Computed values

With DFT-r2SCAN, we obtain for hafnium disilicide (HfSi₂) (Cmcm) (remark: not checked against measurements) an area-normalised bulk conductance in the ballistic limit ([001] direction, 300 K) of 0.417 ×10¹⁵ S/m².